monoclinic Al1 As3 Ga2 (Cm) by GFN1-xTB (tight binding) → incompressibility 59 GPa